First-principles data

Compound & Space group & Case & Theory & Result \\
\hline
cubic Be₄RuMn & F4̄3m & - & DFT (r2SCAN) & Mn 3d orbital occupancy per atom 5.5; band center ε_3d − EF of occupied Mn states -2.73 eV; Ru 4d orbital occupancy per atom 7.3; band center ε_4d − EF of occupied Ru states -2.65 eV \\
orthorhombic CoLa₅Sb₂ & Pbam & - & r²SCAN+rVV10 & magnitude of the Sb quadrupole coupling constant 45.7 MHz; frequency of the uppermost Sb NQR line 12.6 MHz \\
tetragonal GdFrTe₄ & P4/nbm & - & hybrid DFT (HSE06) & computed VBM–CBM gap 0.8 eV \\
orthorhombic LuO₂H₂Cl & Pnma & - & r²SCAN + SOC & magnitude of the valence-band spin splitting 0.00 meV; valence-band spin-splitting coefficient α 0.00 eV Å; spin-orbit-induced spin splitting in the conduction band 0.00 meV; linear spin-splitting coefficient of the conduction band 0.00 eV Å \\
hexagonal AuCoS₂ & P6₃/mmc & - & DFT (r2SCAN) & bulk modulus B 116 GPa \\
monoclinic IrLa₃Si₃ & C2/m & 193Ir Mössbauer spectrum & DFT (r2SCAN) & Ir Mössbauer isomer shift with respect to iridium metal 0.85 mm/s \\
C15H12BF4N3O & P-1 & - & r²SCAN+rVV10 & O 2p orbital occupancy per atom 4.7; centroid of the occupied O 2p PDOS (E_VBM = 0) -3.41 eV; N 2p orbital occupancy per atom 3.2; centroid of the occupied N 2p PDOS (E_VBM = 0) -5.83 eV; F 2p orbital occupancy per atom 5.6; centroid of the occupied F 2p PDOS (E_VBM = 0) -4.28 eV \\
monoclinic Mn₃MgCuO₈ & C2/m & - & r²SCAN+U & T_ord (mean field) 162 K; Weiss constant θ 102 K; magnon band width 62 meV \\